Relaxed structures from a DFT study of Re on Al's site in Al2O3 (R-3c)

They can include metastable forms and reference structures, such as a clean host or a free molecule. Learned potentials proposed many of the starting structures, and made any amorphous part.

A periodic cell (Al75O114Re, charge +1, net moment 3 μB), relaxed in HSE06:
190
Lattice="4.7596 10.9917 -4.3321 7.1393 -9.6178 -4.3321 -11.8989 -1.374 -4.3321" pbc="T T T"
Al 0.003 0.003 -11.09
Al 0.009 -2.758 -10.601
Al -2.376 1.387 -10.601
Al 2.382 1.373 -10.59
O -0.925 -4.126 -9.752
O -3.112 -2.866 -9.76
O -0.721 -1.262 -9.76
O -3.306 0.006 -9.76
O -0.724 1.262 -9.752
O -0.924 4.121 -9.75
O -3.115 -5.385 -9.749
O 1.651 -2.861 -9.748
O 4.033 -1.262 -9.746
O 1.461 -0.005 -9.749
O 6.218 0 -9.749
O 4.03 1.261 -9.745
O -3.107 2.861 -9.748
O 1.651 2.854 -9.746
O -3.111 5.383 -9.749
Al -2.38 -1.374 -9.029
Al -4.771 -5.5 -8.907
Al 0.004 -5.499 -8.908
Al 2.389 -1.382 -8.907
Al 7.138 -1.376 -8.91
Al 4.76 2.746 -8.903
Al -4.757 2.76 -8.907
Al 0.001 2.753 -8.908
Al -2.394 6.867 -8.903
Al -4.789 0.027 -8.45
Al -4.759 -8.243 -8.423
Al -2.388 -4.161 -8.45
Al 2.391 -4.128 -8.432
Al 0.038 0.012 -8.45
Al 4.758 0 -8.423
Al 9.519 0 -8.431
Al -2.38 4.135 -8.432
Al 2.38 4.106 -8.42
Al -4.76 8.246 -8.422
O -3.837 -9.616 -7.582
O -6.41 -8.355 -7.583
O -1.655 -8.356 -7.578
O -4.031 -6.756 -7.58
O 0.725 -6.76 -7.578
O -6.217 -5.494 -7.584
O -1.457 -5.499 -7.58
O 3.306 -5.497 -7.581
O 0.745 -4.251 -7.587
O -4.029 -4.23 -7.58
O 5.49 -4.233 -7.582
O -1.598 -2.669 -7.624
O -6.434 -2.641 -7.587
O 3.107 -2.637 -7.584
O 7.867 -2.635 -7.585
O -3.892 -1.404 -7.624
O 0.919 -1.374 -7.58
O 5.681 -1.374 -7.583
O 10.441 -1.373 -7.584
O -6.413 -0.11 -7.58
O 3.107 -0.113 -7.58
O 7.869 -0.112 -7.584
O -1.65 -0.049 -7.624
O -4.029 1.483 -7.58
O 0.731 1.487 -7.58
O 5.487 1.485 -7.582
O 10.247 1.485 -7.584
O -6.215 2.747 -7.58
O 3.304 2.744 -7.578
O 8.063 2.748 -7.585
O -1.45 2.771 -7.587
O -4.029 4.009 -7.584
O 0.732 4.008 -7.578
O 5.488 4.008 -7.578
O -6.41 5.607 -7.583
O -1.652 5.611 -7.581
O 3.111 5.599 -7.578
O -3.839 6.87 -7.582
O 0.922 6.86 -7.568
O -6.411 8.131 -7.585
O -1.659 8.133 -7.578
O -4.033 9.731 -7.578
Al 9.52 -2.752 -6.758
Al 7.136 1.375 -6.758
Al -7.141 -6.868 -6.744
Al -2.382 -6.874 -6.735
Al 2.377 -6.865 -6.734
Al -4.834 -2.796 -6.737
Al 0.078 -2.788 -6.737
Al 4.758 -2.75 -6.744
Al -7.142 1.378 -6.735
Al 2.385 1.374 -6.735
Al -2.384 1.462 -6.737
Al -4.757 5.496 -6.744
Al -0.003 5.491 -6.734
Al 4.762 5.49 -6.733
Al -2.386 9.618 -6.733
Al -4.758 -5.51 -6.255
Al -0.002 -5.51 -6.256
Al 4.759 -5.496 -6.256
Al -7.151 -1.365 -6.256
Re -2.38 -1.374 -6.295
Al 2.391 -1.365 -6.255
Al 7.126 -1.377 -6.269
Al -9.521 2.746 -6.258
Al -4.773 2.753 -6.255
Al 0.014 2.754 -6.256
Al 4.759 2.75 -6.258
Al -2.379 6.87 -6.256
Al 7.139 6.87 -6.257
Al 2.379 -9.613 -6.243
Al 2.376 6.867 -6.243
O 4.033 -9.73 -5.419
O 1.649 -8.132 -5.41
O 6.411 -8.133 -5.417
O -0.924 -6.873 -5.412
O 3.836 -6.868 -5.415
O -3.108 -5.62 -5.41
O 1.649 -5.61 -5.414
O 6.409 -5.609 -5.414
O -5.507 -4.023 -5.416
O -0.724 -4.002 -5.422
O 4.033 -4.012 -5.417
O -3.343 -2.835 -5.382
O 1.478 -2.757 -5.416
O -8.062 -2.745 -5.414
O 6.216 -2.747 -5.416
O -10.246 -1.484 -5.41
O -5.484 -1.494 -5.422
O -0.633 -1.478 -5.382
O 4.033 -1.486 -5.418
O -7.87 0.115 -5.412
O 1.661 0.119 -5.41
O 6.409 0.116 -5.42
O -3.163 0.19 -5.382
O -10.443 1.375 -5.413
O -5.693 1.379 -5.41
O -0.932 1.374 -5.422
O 3.842 1.376 -5.413
O -7.873 2.639 -5.413
O 1.655 2.636 -5.412
O 6.413 2.642 -5.417
O -3.111 2.659 -5.416
O -5.489 4.235 -5.418
O -0.725 4.233 -5.414
O 4.033 4.234 -5.413
O -3.302 5.499 -5.417
O 1.458 5.494 -5.41
O 6.216 5.498 -5.414
O -0.729 6.756 -5.415
O 4.03 6.758 -5.417
O 1.651 8.358 -5.419
O 6.412 8.356 -5.415
O 3.836 9.616 -5.419
Al 4.759 -8.241 -4.578
Al 2.389 -4.133 -4.571
Al -9.521 0.001 -4.571
Al 4.755 -0.002 -4.576
Al -2.375 4.136 -4.571
Al 2.382 4.123 -4.571
Al 4.762 8.243 -4.578
Al -2.361 -4.169 -4.54
Al -4.81 0.007 -4.54
Al 0.031 0.04 -4.54
Al 2.378 -6.872 -4.09
Al -4.778 -2.765 -4.063
Al 0.024 -2.755 -4.063
Al 4.749 -2.755 -4.1
Al -7.153 1.382 -4.088
Al -2.385 1.398 -4.063
Al 2.394 1.382 -4.088
Al 0.003 5.495 -4.09
Al 4.76 5.495 -4.091
O 3.109 -5.386 -3.25
O -1.649 -2.86 -3.26
O -4.033 -1.264 -3.26
O -1.458 0.002 -3.26
O 3.11 5.383 -3.25
O 0.926 -4.129 -3.246
O 3.106 -2.863 -3.249
O 0.737 -1.257 -3.236
O -6.225 0.002 -3.246
O 3.302 0.004 -3.246
O -4.039 1.267 -3.236
O 0.734 1.269 -3.246
O -1.647 2.866 -3.246
O 3.111 2.863 -3.246
O 0.924 4.123 -3.246
Al -2.38 -1.374 -2.41
Al 2.386 -1.374 -2.401
Al 0.004 2.753 -2.401
Al 0.004 -0.002 -1.911

A periodic cell (Al75O114Re, charge +2, net moment 2 μB), relaxed in HSE06:
190
Lattice="4.7596 10.9917 -4.3321 7.1393 -9.6178 -4.3321 -11.8989 -1.374 -4.3321" pbc="T T T"
Al 0.002 0 -11.069
Al 0.003 -2.744 -10.592
Al -2.377 1.375 -10.581
Al 2.371 1.377 -10.581
O 1.654 -2.858 -9.751
O 4.038 1.257 -9.754
O -3.108 -5.381 -9.747
O -0.921 -4.118 -9.75
O -3.11 -2.86 -9.745
O -0.727 -1.262 -9.746
O 4.036 -1.27 -9.746
O -3.305 -0.001 -9.74
O 1.459 0 -9.746
O 6.213 -0.012 -9.736
O -0.73 1.261 -9.74
O -3.109 2.861 -9.746
O 1.65 2.861 -9.741
O -0.925 4.123 -9.744
O -3.11 5.387 -9.749
Al -4.761 -5.498 -8.907
Al 0.01 -5.474 -8.913
Al -2.377 -1.376 -8.928
Al 2.376 -1.376 -8.904
Al 7.147 -1.395 -8.888
Al 0.002 2.747 -8.906
Al -4.762 2.752 -8.926
Al 4.743 2.751 -8.892
Al -2.402 6.872 -8.913
Al -4.758 -8.24 -8.413
Al -2.372 -4.136 -8.437
Al 2.385 -4.117 -8.427
Al -4.763 0 -8.43
Al 0.003 -0.003 -8.425
Al 4.754 -0.006 -8.396
Al 9.527 -0.003 -8.397
Al -2.375 4.134 -8.433
Al 2.376 4.118 -8.415
Al -4.766 8.25 -8.426
O -3.838 -9.619 -7.579
O -6.411 -8.354 -7.578
O -1.672 -8.35 -7.574
O -4.033 -6.758 -7.575
O 0.737 -6.769 -7.59
O -6.216 -5.49 -7.575
O -1.451 -5.503 -7.584
O 3.305 -5.499 -7.584
O -4.02 -4.25 -7.587
O 0.734 -4.242 -7.585
O 5.488 -4.23 -7.579
O -6.415 -2.628 -7.576
O -1.648 -2.649 -7.585
O 3.109 -2.636 -7.583
O 7.869 -2.637 -7.579
O -3.851 -1.385 -7.562
O 0.921 -1.377 -7.583
O 5.685 -1.376 -7.576
O 10.445 -1.374 -7.579
O -6.42 -0.105 -7.576
O -1.661 -0.121 -7.576
O 3.105 -0.114 -7.581
O 7.868 -0.11 -7.581
O -4.026 1.484 -7.571
O 0.721 1.482 -7.575
O 5.491 1.484 -7.583
O 10.248 1.489 -7.574
O 3.302 2.744 -7.582
O 8.061 2.746 -7.582
O -6.211 2.755 -7.59
O -1.453 2.761 -7.584
O -4.023 4.02 -7.583
O 0.729 4.004 -7.575
O 5.488 4.006 -7.58
O -6.408 5.612 -7.585
O -1.645 5.62 -7.584
O 3.113 5.603 -7.581
O 0.936 6.833 -7.567
O -3.829 6.882 -7.585
O -6.41 8.135 -7.583
O -1.64 8.152 -7.593
O -4.025 9.736 -7.584
Al -4.756 -2.8 -6.79
Al -7.165 1.395 -6.783
Al -2.356 1.4 -6.784
Al -7.141 -6.867 -6.741
Al -2.39 -6.862 -6.727
Al 2.367 -6.823 -6.707
Al 0.02 -2.758 -6.745
Al 4.758 -2.748 -6.738
Al 9.523 -2.748 -6.744
Al 2.377 1.371 -6.743
Al 7.139 1.374 -6.734
Al -4.762 5.516 -6.745
Al -0.002 5.473 -6.721
Al 4.762 5.494 -6.74
Al -2.415 9.584 -6.7
Al -4.762 -5.514 -6.259
Al -0.013 -5.496 -6.258
Al -7.225 -1.364 -6.315
Al -2.346 -1.443 -6.305
Al 2.379 -1.377 -6.259
Al 7.138 -1.378 -6.251
Al 0.011 2.748 -6.259
Al 4.756 2.749 -6.253
Al -9.529 2.759 -6.262
Al -4.734 2.802 -6.299
Al -2.374 6.856 -6.255
Al 7.137 6.87 -6.26
Al 4.766 -5.486 -6.245
Al 2.386 6.854 -6.245
Al 2.392 -9.628 -6.077
O -5.69 1.427 -5.452
O 4.048 -9.73 -5.401
O 1.646 -8.131 -5.412
O 6.411 -8.129 -5.414
O -0.925 -6.872 -5.416
O 3.832 -6.873 -5.419
O -3.112 -5.605 -5.412
O 1.643 -5.61 -5.414
O 6.412 -5.607 -5.406
O -5.492 -3.998 -5.419
O -0.732 -4.01 -5.42
O 4.028 -4.01 -5.413
O 1.454 -2.75 -5.418
O -8.067 -2.739 -5.423
O -3.332 -2.744 -5.402
O 6.215 -2.747 -5.408
O -10.246 -1.483 -5.419
O -5.553 -1.458 -5.425
O -0.735 -1.495 -5.42
O 4.029 -1.487 -5.416
O -7.864 0.132 -5.41
O -3.111 0.078 -5.446
O 1.648 0.109 -5.418
O 6.412 0.112 -5.411
O -10.439 1.377 -5.413
O -0.933 1.362 -5.417
O 3.834 1.374 -5.418
O -7.869 2.649 -5.423
O -3.102 2.614 -5.4
O 1.649 2.632 -5.413
O 6.41 2.633 -5.412
O -5.482 4.24 -5.421
O -0.732 4.226 -5.412
O 4.031 4.234 -5.414
O -3.302 5.494 -5.419
O 1.455 5.489 -5.407
O 6.217 5.498 -5.42
O -0.726 6.755 -5.416
O 4.033 6.759 -5.414
O 1.656 8.356 -5.414
O 6.41 8.359 -5.419
O 3.843 9.624 -5.415
Al 4.774 -8.23 -4.554
Al -2.363 -4.138 -4.568
Al 2.378 -4.119 -4.572
Al -9.535 -0.002 -4.569
Al 0.008 -0.02 -4.579
Al 4.756 0 -4.6
Al -2.379 4.143 -4.569
Al 2.381 4.122 -4.574
Al 4.765 8.243 -4.572
Re -4.76 -0.017 -4.529
Al 2.381 -6.863 -4.068
Al -4.749 -2.87 -4.068
Al 0 -2.758 -4.094
Al 4.754 -2.751 -4.093
Al -7.229 1.438 -4.102
Al -2.281 1.441 -4.074
Al 2.364 1.376 -4.103
Al 0.003 5.491 -4.081
Al 4.758 5.504 -4.097
O 0.922 -4.124 -3.253
O -1.654 -2.867 -3.252
O 3.104 -2.859 -3.252
O 0.712 -1.262 -3.253
O -1.483 0 -3.262
O 3.283 -0.001 -3.259
O 0.714 1.26 -3.252
O 3.096 2.859 -3.255
O 3.109 -5.381 -3.249
O -4.035 -1.325 -3.208
O -6.235 0.034 -3.237
O -3.999 1.266 -3.225
O -1.633 2.884 -3.233
O 0.924 4.123 -3.243
O 3.111 5.383 -3.249
Al -2.331 -1.396 -2.373
Al 2.358 -1.388 -2.412
Al 0.017 2.756 -2.388
Al 0.008 0.012 -1.922

A periodic cell (Al75O114Re, charge +3, net moment 1 μB), relaxed in HSE06:
190
Lattice="4.7596 10.9917 -4.3321 7.1393 -9.6178 -4.3321 -11.8989 -1.374 -4.3321" pbc="T T T"
Al -0.001 0.005 -11.068
Al 0.004 -2.744 -10.582
Al -2.38 1.373 -10.591
Al 2.355 1.388 -10.581
O -3.105 -5.382 -9.756
O -0.921 -4.12 -9.751
O 1.66 -2.858 -9.752
O 4.041 -1.253 -9.758
O -3.306 -0.001 -9.753
O 6.222 0.006 -9.764
O -3.133 5.356 -9.759
O -3.111 -2.859 -9.745
O -0.725 -1.259 -9.748
O 1.457 0.008 -9.744
O -0.731 1.264 -9.745
O 4.022 1.281 -9.74
O -3.108 2.855 -9.749
O 1.641 2.884 -9.742
O -0.929 4.133 -9.741
Al -4.757 -5.507 -8.939
Al 0.006 -5.496 -8.921
Al -2.37 -1.368 -8.937
Al 2.374 -1.369 -8.903
Al 7.135 -1.376 -8.897
Al -4.764 2.75 -8.918
Al -0.013 2.746 -8.903
Al 4.745 2.768 -8.891
Al -2.505 6.799 -8.916
Al -4.758 -8.25 -8.423
Al -2.352 -4.128 -8.446
Al 2.379 -4.123 -8.419
Al -4.766 0.023 -8.444
Al 0.004 0.007 -8.425
Al 4.757 0.005 -8.393
Al 9.525 0.003 -8.394
Al -2.39 4.098 -8.43
Al 2.356 4.107 -8.412
Al -4.771 8.271 -8.412
O -3.832 -9.615 -7.576
O -6.408 -8.356 -7.582
O -1.646 -8.356 -7.575
O -4.019 -6.758 -7.58
O 0.736 -6.765 -7.585
O -6.209 -5.493 -7.573
O -1.454 -5.495 -7.58
O 3.304 -5.502 -7.58
O -4.018 -4.25 -7.592
O 0.733 -4.238 -7.594
O 5.486 -4.236 -7.578
O -6.419 -2.641 -7.581
O -1.655 -2.632 -7.576
O 3.111 -2.634 -7.589
O 7.866 -2.634 -7.591
O -3.833 -1.358 -7.587
O 0.923 -1.369 -7.584
O 5.684 -1.377 -7.589
O 10.441 -1.375 -7.584
O -6.409 -0.124 -7.571
O -1.655 -0.102 -7.581
O 3.108 -0.11 -7.581
O 7.866 -0.116 -7.592
O -4.034 1.488 -7.581
O 0.725 1.494 -7.579
O 5.486 1.489 -7.581
O 10.249 1.487 -7.581
O -6.217 2.748 -7.591
O 8.062 2.744 -7.59
O -1.46 2.754 -7.573
O 3.294 2.754 -7.579
O -4.032 4.016 -7.584
O 0.709 4.026 -7.571
O 5.48 4.012 -7.586
O -6.41 5.611 -7.581
O -1.671 5.634 -7.584
O 3.064 5.63 -7.572
O -3.828 6.885 -7.568
O 0.78 6.915 -7.576
O -6.409 8.136 -7.577
O -1.644 8.206 -7.607
O -4.022 9.74 -7.574
Al -4.746 -2.754 -6.968
Al -7.15 -6.883 -6.753
Al 0.022 -2.748 -6.759
Al -7.145 1.386 -6.753
Al -2.361 -6.872 -6.745
Al 2.386 -6.858 -6.733
Al 9.523 -2.751 -6.746
Al 4.755 -2.75 -6.743
Al -2.389 1.389 -6.742
Al 2.378 1.374 -6.738
Al 7.14 1.378 -6.747
Al -0.08 5.397 -6.652
Al -4.781 5.487 -6.734
Al 4.775 5.483 -6.737
Al -2.417 9.698 -6.679
Al -4.75 -5.555 -6.304
Al 0.026 -5.512 -6.285
Al -7.203 -1.358 -6.307
Al 2.383 -1.371 -6.259
Al 7.139 -1.374 -6.264
Al -2.33 -1.331 -6.297
Al -9.519 2.745 -6.259
Al -4.759 2.767 -6.278
Al 4.754 2.75 -6.254
Al 7.121 6.86 -6.276
Al 2.37 -9.574 -6.197
Al 4.76 -5.503 -6.248
Al 0 2.711 -6.248
Al -2.438 6.829 -6.189
Al 2.456 6.85 -6.171
O 4.035 -9.75 -5.424
O 1.637 -8.118 -5.409
O 6.415 -8.137 -5.412
O 3.836 -6.881 -5.419
O -0.938 -6.846 -5.408
O -3.133 -5.564 -5.388
O 1.657 -5.611 -5.423
O 6.412 -5.613 -5.415
O -5.547 -4.01 -5.424
O -0.673 -4.014 -5.44
O 4.035 -4.013 -5.415
O -3.271 -2.774 -5.441
O -8.036 -2.744 -5.401
O 1.467 -2.744 -5.417
O 6.221 -2.746 -5.412
O -10.232 -1.487 -5.41
O -5.457 -1.473 -5.412
O -0.727 -1.495 -5.41
O 4.035 -1.489 -5.419
O -7.858 0.109 -5.412
O -3.125 0.084 -5.398
O 1.652 0.112 -5.414
O 6.412 0.108 -5.413
O -10.44 1.374 -5.414
O -5.695 1.403 -5.431
O -0.933 1.355 -5.411
O 3.833 1.378 -5.417
O -7.872 2.636 -5.418
O -3.117 2.616 -5.409
O 1.645 2.636 -5.414
O 6.406 2.635 -5.417
O -5.49 4.234 -5.423
O -0.743 4.208 -5.395
O 4.02 4.244 -5.427
O -3.315 5.468 -5.403
O 1.435 5.508 -5.433
O 6.215 5.491 -5.423
O -0.752 6.76 -5.439
O 4.066 6.762 -5.404
O 1.65 8.332 -5.444
O 6.43 8.358 -5.408
O 3.853 9.609 -5.411
Al 4.766 -8.243 -4.571
Al -2.226 -4.176 -4.622
Al 2.381 -4.129 -4.586
Al -9.519 0.009 -4.57
Al 0.011 -0.006 -4.569
Al 4.751 0.006 -4.608
Al -4.762 0.145 -4.58
Al 2.378 4.115 -4.572
Al 4.786 8.249 -4.552
Al -2.396 4.096 -4.549
Re -4.761 -2.761 -4.152
Al 2.381 -6.87 -4.089
Al 4.744 -2.766 -4.108
Al 0.032 -2.736 -4.099
Al -7.158 1.389 -4.098
Al -2.351 1.368 -4.081
Al 2.374 1.375 -4.094
Al 4.764 5.493 -4.086
Al -0.004 5.489 -4.046
O 3.103 -5.385 -3.258
O 0.912 -4.124 -3.253
O -1.682 -2.895 -3.268
O -6.186 -0.002 -3.264
O 3.297 -0.011 -3.254
O 3.107 2.858 -3.253
O 3.104 5.385 -3.263
O 3.107 -2.864 -3.247
O -4.004 -1.309 -3.233
O 0.726 -1.266 -3.242
O -1.453 -0.016 -3.243
O -4.02 1.24 -3.238
O 0.728 1.256 -3.247
O -1.65 2.853 -3.243
O 0.924 4.12 -3.25
Al -2.295 -1.38 -2.355
Al 2.369 -1.389 -2.408
Al 0.004 2.743 -2.403
Al 0.021 0.013 -1.917

A periodic cell (Al75O114Re, charge +4), relaxed in HSE06:
190
Lattice="4.7596 10.9917 -4.3321 7.1393 -9.6178 -4.3321 -11.8989 -1.374 -4.3321" pbc="T T T"
Al 0.005 -0.003 -11.078
Al -0.003 -2.749 -10.59
Al -2.38 1.374 -10.598
Al 2.387 1.379 -10.578
O -0.727 -1.257 -9.754
O 4.027 -1.259 -9.756
O 4.048 1.266 -9.756
O -0.928 4.121 -9.754
O -3.103 -5.392 -9.743
O -0.921 -4.122 -9.745
O -3.108 -2.867 -9.747
O 1.643 -2.856 -9.75
O -3.297 0.004 -9.742
O 1.459 0.005 -9.749
O 6.202 -0.04 -9.731
O -0.734 1.264 -9.742
O -3.108 2.854 -9.742
O 1.658 2.864 -9.747
O -3.113 5.382 -9.749
Al -4.75 -5.494 -8.902
Al 0.003 -5.482 -8.9
Al -2.378 -1.389 -8.945
Al 2.385 -1.371 -8.922
Al 7.123 -1.41 -8.876
Al -4.773 2.754 -8.945
Al 0.012 2.757 -8.945
Al 4.753 2.755 -8.902
Al -2.386 6.873 -8.922
Al -4.749 -8.241 -8.376
Al -2.376 -4.131 -8.424
Al 2.355 -4.096 -8.433
Al -4.781 -0.023 -8.446
Al 0.031 -0.007 -8.446
Al 4.756 -0.003 -8.416
Al 9.517 -0.011 -8.376
Al 2.385 4.13 -8.424
Al -2.389 4.152 -8.446
Al -4.756 8.242 -8.416
O -3.835 -9.619 -7.581
O -6.413 -8.359 -7.595
O -1.641 -8.35 -7.574
O -4.029 -6.756 -7.581
O 0.752 -6.745 -7.57
O -6.216 -5.502 -7.595
O -1.447 -5.495 -7.576
O 3.352 -5.5 -7.595
O 5.497 -4.281 -7.561
O -4.027 -4.236 -7.584
O 0.737 -4.235 -7.57
O -6.415 -2.637 -7.594
O -1.635 -2.637 -7.582
O 3.117 -2.644 -7.585
O 7.868 -2.648 -7.574
O -3.827 -1.368 -7.569
O 0.927 -1.372 -7.578
O 5.684 -1.383 -7.58
O 10.442 -1.377 -7.581
O -6.411 -0.117 -7.578
O -1.635 -0.127 -7.582
O 3.111 -0.116 -7.594
O 7.866 -0.113 -7.581
O -4.052 1.479 -7.582
O 0.718 1.492 -7.569
O 5.494 1.49 -7.595
O 10.246 1.49 -7.595
O -6.226 2.735 -7.582
O 8.066 2.748 -7.595
O -1.453 2.769 -7.582
O 3.302 2.752 -7.584
O -4.031 3.998 -7.569
O 0.722 4.024 -7.582
O 5.485 4.011 -7.581
O -6.414 5.605 -7.584
O -1.655 5.611 -7.578
O 3.102 5.616 -7.576
O -3.835 6.874 -7.594
O 0.919 6.878 -7.57
O -6.417 8.135 -7.595
O -1.649 8.143 -7.585
O -4.024 9.736 -7.58
Al -2.38 1.374 -7.027
Al -4.771 -2.766 -6.759
Al 2.401 1.373 -6.759
Al -4.77 5.515 -6.759
Al -7.139 -6.864 -6.746
Al -2.377 -6.865 -6.735
Al 2.332 -6.749 -6.654
Al 9.522 -2.753 -6.735
Al 0.023 -2.75 -6.743
Al 4.764 -2.725 -6.731
Al -7.152 1.355 -6.743
Al 7.134 1.372 -6.746
Al -0.01 5.517 -6.743
Al 4.754 5.495 -6.735
Al -2.402 9.61 -6.731
Al -4.758 -5.498 -6.258
Al -7.165 -1.388 -6.284
Al -2.364 -1.449 -6.312
Al 2.405 -1.389 -6.284
Al -4.833 2.772 -6.312
Al 0.057 2.799 -6.312
Al 4.76 2.751 -6.258
Al -2.38 6.899 -6.284
Al 2.312 -9.677 -6.159
Al -0.033 -5.475 -6.244
Al 4.742 -5.408 -6.159
Al 7.14 -1.383 -6.246
Al -9.485 2.766 -6.244
Al 2.378 6.831 -6.244
Al 7.132 6.873 -6.246
O 4.007 -9.718 -5.454
O 6.412 -8.159 -5.454
O 3.859 -6.855 -5.454
O 1.677 -8.115 -5.435
O -0.919 -6.861 -5.41
O -3.109 -5.606 -5.412
O 1.641 -5.579 -5.397
O 6.412 -5.639 -5.435
O -5.488 -4.019 -5.418
O -0.741 -3.983 -5.408
O 4.004 -3.977 -5.399
O -8.063 -2.753 -5.424
O 6.212 -2.765 -5.423
O -3.31 -2.736 -5.407
O 1.438 -2.719 -5.403
O -10.206 -1.479 -5.399
O -5.518 -1.53 -5.438
O 4.036 -1.485 -5.424
O -0.757 -1.441 -5.384
O -7.833 0.114 -5.403
O -3.15 0.125 -5.412
O 1.704 0.108 -5.438
O 6.415 0.108 -5.417
O -0.913 1.331 -5.412
O -10.412 1.368 -5.397
O -5.629 1.375 -5.384
O 3.845 1.379 -5.418
O -7.838 2.633 -5.408
O 1.645 2.623 -5.407
O 6.414 2.632 -5.422
O -3.076 2.665 -5.412
O -5.474 4.235 -5.407
O -0.754 4.187 -5.384
O 4.03 4.232 -5.412
O -3.325 5.544 -5.438
O 1.44 5.471 -5.408
O 6.21 5.499 -5.415
O -0.744 6.726 -5.403
O 4.021 6.756 -5.41
O 1.631 8.333 -5.397
O 6.398 8.368 -5.423
O 3.81 9.632 -5.435
Al 4.76 -8.244 -4.565
Al -2.393 -4.126 -4.568
Al -4.91 -0.106 -4.604
Al 0.167 -0.077 -4.604
Al 4.76 -0.007 -4.59
Al 2.39 4.112 -4.568
Al -2.397 4.305 -4.604
Al 4.757 8.235 -4.57
Al 2.357 -4.09 -4.544
Al -9.48 0.004 -4.544
Re -2.38 1.374 -4.172
Al -4.769 -2.783 -4.101
Al -0.029 -2.769 -4.075
Al 4.759 -2.744 -4.084
Al -7.144 1.409 -4.075
Al 2.415 1.383 -4.101
Al 0.033 5.482 -4.075
Al 4.75 5.497 -4.092
Al 2.372 -6.862 -4.044
O -4.052 -1.217 -3.263
O -1.608 0.034 -3.279
O 3.291 -0.003 -3.253
O 0.7 1.221 -3.263
O -3.926 1.376 -3.279
O -1.605 2.712 -3.279
O 3.108 -5.381 -3.249
O 0.913 -4.116 -3.242
O 3.1 -2.857 -3.248
O -1.674 -2.846 -3.238
O 0.683 -1.246 -3.229
O -6.18 0.031 -3.229
O 3.103 2.853 -3.238
O 0.922 4.095 -3.238
O 3.104 5.375 -3.244
Al 2.398 -1.389 -2.399
Al -2.461 -1.476 -2.322
Al 0.128 2.729 -2.322
Al 0.085 -0.029 -1.827
